Relaxed structures from a DFT study of the reaction Ru(acac)2(CO)2* → Ru(acac)2(CO)* + CO* on Ru(0001) precovered with 4.4 C2H5 per nm²

They can include metastable forms and reference structures, such as a clean host or a free molecule. Learned potentials proposed many of the starting structures, and made any amorphous part.

A slab (C14H35Ru100), relaxed in rev-vdW-DF2 with the first 50 atoms held:
149
Lattice="13.5531 0 0 -6.7765 11.7373 0 0 0 27.5" pbc="T T F"
Ru 0 1.565 6
Ru 2.711 1.565 6
Ru 5.421 1.565 6
Ru 8.132 1.565 6
Ru 10.842 1.565 6
Ru -1.355 3.912 6
Ru 1.355 3.912 6
Ru 4.066 3.912 6
Ru 6.777 3.912 6
Ru 9.487 3.912 6
Ru -2.711 6.26 6
Ru 0 6.26 6
Ru 2.711 6.26 6
Ru 5.421 6.26 6
Ru 8.132 6.26 6
Ru -4.066 8.607 6
Ru -1.355 8.607 6
Ru 1.355 8.607 6
Ru 4.066 8.607 6
Ru 6.776 8.607 6
Ru -5.421 10.955 6
Ru -2.711 10.955 6
Ru 0 10.955 6
Ru 2.711 10.955 6
Ru 5.421 10.955 6
Ru 1.355 0.782 8.138
Ru 4.066 0.782 8.138
Ru 6.777 0.782 8.138
Ru 9.487 0.782 8.138
Ru 12.198 0.782 8.138
Ru 0 3.13 8.138
Ru 2.711 3.13 8.138
Ru 5.421 3.13 8.138
Ru 8.132 3.13 8.138
Ru 10.843 3.13 8.138
Ru -1.355 5.477 8.138
Ru 1.355 5.477 8.138
Ru 4.066 5.477 8.138
Ru 6.777 5.477 8.138
Ru 9.487 5.477 8.138
Ru -2.711 7.825 8.138
Ru 0 7.825 8.138
Ru 2.711 7.825 8.138
Ru 5.421 7.825 8.138
Ru 8.132 7.825 8.138
Ru -4.066 10.172 8.138
Ru -1.355 10.172 8.138
Ru 1.355 10.172 8.138
Ru 4.066 10.172 8.138
Ru 6.777 10.172 8.138
Ru 5.415 6.276 10.249
Ru 5.417 10.957 10.247
Ru -0.015 1.546 10.269
Ru 10.845 1.55 10.257
Ru 2.713 1.574 10.265
Ru 5.42 1.565 10.291
Ru 8.151 1.569 10.267
Ru -1.362 3.928 10.262
Ru 1.365 3.918 10.283
Ru 4.064 3.926 10.264
Ru 6.786 3.906 10.267
Ru 9.475 3.905 10.283
Ru -2.714 6.261 10.275
Ru 0.001 6.252 10.286
Ru 2.723 6.252 10.261
Ru 8.137 6.261 10.275
Ru -4.059 8.611 10.271
Ru -1.354 8.615 10.276
Ru 1.363 8.594 10.27
Ru 4.07 8.598 10.272
Ru 6.767 8.623 10.272
Ru -5.444 10.942 10.277
Ru -2.705 10.941 10.286
Ru -0.012 10.955 10.28
Ru 2.712 10.973 10.276
Ru 1.379 0.8 12.325
Ru 4.092 0.752 12.326
Ru -0.036 3.145 12.307
Ru 5.398 3.124 12.326
Ru 10.827 3.114 12.342
Ru -1.388 5.512 12.333
Ru 6.758 5.475 12.332
Ru 9.529 5.504 12.317
Ru -2.683 7.816 12.336
Ru -0.042 7.796 12.321
Ru 5.398 7.815 12.32
Ru 8.131 7.807 12.324
Ru 1.339 10.108 12.321
Ru -1.359 10.15 12.342
Ru 4.107 10.198 12.325
Ru 6.799 0.804 12.36
Ru 9.406 0.79 12.405
Ru 12.186 0.855 12.38
Ru 2.71 3.024 12.391
Ru 8.072 3.222 12.399
Ru 1.378 5.514 12.374
Ru 3.993 5.482 12.386
Ru 2.72 7.907 12.379
Ru 6.829 10.132 12.4
Ru -4.085 10.158 12.359
C 12.229 2.183 14.098
H 1.423 1.053 14.207
C 2.206 1.907 14.239
H -0.514 3.006 14.201
C 7.373 4.257 14.226
H 7.007 5.368 14.207
C -5.59 9.87 14.248
C 8.348 0.641 14.294
H 7.205 0.849 14.261
H 11.28 2.815 14.27
C 3.002 5.249 14.299
H 1.88 5.529 14.317
C 2.328 8.917 14.26
H 1.392 9.561 14.305
H -4.481 10.189 14.3
H 8.253 7.652 14.433
H 3.921 10.489 14.379
H 5.33 3.464 14.473
H 4.073 0.718 14.564
H 2.992 4.196 14.615
H 1.579 11.341 14.648
H 1.623 2.658 14.801
H 8.296 4.403 14.814
H 1.97 8.047 14.839
H -6.068 10.681 14.825
C 6.303 3.519 15.027
C 7.853 8.542 14.996
C 3.466 9.642 14.975
C 3.345 1.371 15.108
H 3.874 7.089 15.131
H 9.058 2.544 15.177
H 6.808 8.31 15.247
H 4.293 8.969 15.236
H 6.589 2.494 15.279
H 11.735 0.482 15.4
C 12.4 1.354 15.387
C 8.896 1.494 15.446
C 3.675 6.054 15.418
H -0.125 0.976 15.465
H 3.931 2.194 15.54
H 4.646 5.6 15.66
H 9.862 1.083 15.763
H 2.965 0.749 15.941
H 8.458 8.542 15.923
H 3.128 10.148 15.9
H 6.055 4.041 15.971
H 8.232 1.458 16.329
H 12.198 1.961 16.288
H 3.068 6.055 16.343
